{"compound": "Ra7BaPt", "space_group": "I4mm, no. 107", "method": "linear response in PBEsol", "λ_e-ph": 0.13}
{"compound": "Hf4PdAg", "space_group": "P4/mmm, no. 123", "method": "linear response in PBEsol", "λ_e-ph": 0.42}
{"compound": "ditungsten boride", "space_group": "Cmcm, no. 63", "method": "linear response in PBEsol", "λ_e-ph": 0.52}
{"compound": "LaRu2P2", "space_group": "I4/mmm, no. 139", "method": "linear response in PBEsol", "λ_e-ph": 0.68}
{"compound": "ScHfN2", "space_group": "R-3m, no. 166", "method": "linear response in PBEsol", "λ_e-ph": 0.41}
{"compound": "LuThS2", "space_group": "R-3m, no. 166", "method": "linear response in PBEsol", "λ_e-ph": 0.31}
{"compound": "La2TeI2", "space_group": "R-3m, no. 166", "method": "linear response in PBEsol", "λ_e-ph": 0.40}
{"compound": "La2InBi4", "space_group": "P-4m2, no. 115", "method": "linear response in PBEsol", "λ_e-ph": 0.30}
{"compound": "AgAu4", "space_group": "I4/m, no. 87", "method": "linear response in PBEsol", "λ_e-ph": 0.16}
{"compound": "Li2Cu3Si", "space_group": "R-3m, no. 166", "method": "linear response in PBEsol", "λ_e-ph": 0.42}
{"compound": "ZrGe3", "space_group": "Cmcm", "method": "linear response in PBEsol", "λ_e-ph": 0.37}
{"compound": "Ti2MoIr", "space_group": "Fm-3m, no. 225", "method": "linear response in PBEsol", "λ_e-ph": 0.50}